1. Zn<sub>3</sub>S<sub>2</sub>Te in Imm2: DFT (PBEsol) (remark: without LO-TO splitting) highest zone-center phonon 316 cm⁻¹
2. CaAg<sub>2</sub>GeS<sub>4</sub> in I222: PET-OMAD-S (machine-learned potential) (remark: without LO-TO splitting) highest zone-center phonon 377 cm⁻¹
3. HfNb<sub>2</sub>Mo in P4/mmm: DFT (PBEsol) (remark: without LO-TO splitting) highest zone-center phonon 230 cm⁻¹
4. NbS2H in R3m: rev-vdW-DF2 (remark: without LO-TO splitting) highest zone-center phonon 1434 cm⁻¹
5. Nb5C2 in C2/c: PET-OMAD-S (machine-learned potential) (remark: without LO-TO splitting) highest zone-center phonon 650 cm⁻¹
6. Ba<sub>2</sub>Cu<sub>4</sub>Zn<sub>5</sub> in C2/m: PET-OMat-S (machine-learned potential) (remark: without LO-TO splitting) highest zone-center phonon 226 cm⁻¹
7. TaWReS<sub>6</sub> in Cm: SevenNet-0+D3(BJ) (machine-learned potential) (remark: without LO-TO splitting) highest zone-center phonon 416 cm⁻¹
8. Fe<sub>3</sub>RhCo<sub>2</sub> in P4/mmm: DFT (PBEsol) (remark: without LO-TO splitting) highest zone-center phonon 284 cm⁻¹